β-trisilicon tetranitride, C_N (site 2 of 2), 1 of 16 replaced by PBE => net spin moment of the cell 1 μB, largest spin moment on one atom 0.373 μB
LiAlO2 (P41212), neutral Al vacancy, 32-atom cell by PBEsol => net spin moment of the cell 3 μB, largest spin moment on one atom 0.509 μB
Sn₃Si₃N₈ (Pm, monoclinic), Al_Si (site 1 of 3), 1 of 6 replaced by optB86b-vdW (remark: doubtful) => net spin moment of the cell 0.083 μB, largest spin moment on one atom 0.115 μB
Mg3FCl5 (P3m1), neutral Cl interstitial, 36-atom cell by LDA => net spin moment of the cell 1 μB, largest spin moment on one atom 0.488 μB
HfZrSe₄, Va_Zr⁰ in a sheet, 24 atoms per supercell by HSE03 (remark: doubtful) => net spin moment of the cell 2 μB
2H-carborundum, Va_C⁰, -0.75% biaxial strain in the (0001) plane, 48-atom supercell by LDA => net spin moment of the cell 0.051 μB, largest spin moment on one atom 0.012 μB
Li₂SnWO₆ (R3, rhombohedral), Va_W⁰, 40 atoms per supercell by r2SCAN => net spin moment of the cell 6 μB, largest spin moment on one atom 0.745 μB
AlCu₂InO₄ (P3̄m1, trigonal), Va_In⁰, 32 atoms per supercell by PBE+U+D3 => net spin moment of the cell 3 μB, largest spin moment on one atom 0.254 μB
cubic BZO (Pm3̄m, cubic), As_O, with 4.17% arsenic by BLYP => net spin moment of the cell 1.001 μB, largest spin moment on one atom 0.332 μB
Na₆PbO₅ (I4mm, tetragonal), Cd_Na (4-fold site), with 16.7% cadmium by WC (remark: doubtful) => net spin moment of the cell 0.299 μB, largest spin moment on one atom 0.052 μB
Sb2Te3, neutral Te-on-Sb antisite in a sheet, 35-atom cell by WC (remark: doubtful) => net spin moment of the cell 0.455 μB, largest spin moment on one atom 0.100 μB
InGa3Se4 (P21/m), neutral In vacancy, 32-atom cell by PBE+D3(BJ) (remark: doubtful: the moment doesn't fit the electron count, so bands are partly filled on this k-mesh) => net spin moment of the cell 0.565 μB, largest spin moment on one atom 0.116 μB
GaAl7As8 (P-4m2), Si substituting for Al (site 3 of 3), 1 in 14 by r2SCAN (remark: doubtful) => net spin moment of the cell 0.281 μB, largest spin moment on one atom 0.028 μB
SnTi₂O₆ (C2, monoclinic), Liᵢ⁰, 36 atoms per supercell by PW91+U => net spin moment of the cell 0.998 μB, largest spin moment on one atom 0.296 μB
WMo3SeTe7 (P3m1), P substituting for Te (site 5 of 7), 1 in 28 by rVV10 (remark: doubtful) => net spin moment of the cell 0.104 μB, largest spin moment on one atom 0.013 μB
WMoSe4 (P-6m2), neutral W vacancy, 24-atom cell by PBE (remark: doubtful: the moment doesn't fit the electron count, so bands are partly filled on this k-mesh) => net spin moment of the cell 0.719 μB, largest spin moment on one atom 0.137 μB